DFT results

r2SCAN gives the Ta5P6 (10-12) surface [P6_3/mcm] a specific surface energy of 1.1 J/m2.
HSE06 predicts that MgBeSi2P4 [I-4] has a calculated Eg^dir of 1.96 eV.
r2SCAN predicts that LaPd3S4 [Pm-3n] has a rigidity modulus of 36 GPa and a Young's modulus (Y) of 97 GPa.
r2SCAN predicts that Hf3CN2 [Immm] has a ΔEf of -1.7 eV/atom.
DD-r2SCANH with spin-orbit coupling gives ordered Ga0.25Al0.75As [P-43m] a difference between the lowest direct and fundamental band gaps (E_dir − Eg) in DD-r2SCANH of 0.18 eV.
RPBE predicts that the (10-10) surface of Pd7B3 [P63mc] has an E_vac − EF of 4.5 eV.
r2SCAN+rVV10 gives LaMg3Ag2 [P6/mmm] a volume of 23 Å3/atom.
the study of a defect (r2SCAN, against HSE06's band edges) predicts that Li replacing Zn in ordered ZnSe0.875S0.125 [F-43m] has a dopant defect formation energy with EF at the centre of the gap of -0.12 eV.
HSE06 gives BiAl7Si16O42(O2)3 [P1] a calculated Eg (with SOC) of 3.59 eV.
PBEsol predicts that BiSc3Te2 [Cmcm] has a rigidity modulus of 38 GPa and a Young's modulus (Y) of 96 GPa.
r2SCAN+rVV10 gives Ca35ZrN12Te18 [P1] a volume of 24 Å3/atom.
r2SCAN+rVV10 predicts that LiHfON [P4/mmm] (remark: no self-trapped carrier was found) has a self-trapped hole (STH) binding energy of 0.00 eV.
r2SCAN gives the cubic pyrochlore Bi2Ti2O7 (411) surface (remark: perhaps lowered by a distortion) a specific surface energy of 1.0 J/m2.
HSEsol gives Cs7MnPd4I24 [Cm] a volume of 40 Å3/atom.
r2SCANh predicts that Rb2NiO2 [I4/mmm] has a magnetic moment of 0.0 Bohr magnetons per atom.
RPA, on RPBE's structures predicts that the rock-salt NiO (100) surface (sites: 1) has an E_ads^RPA(OH) of -0.16 eV.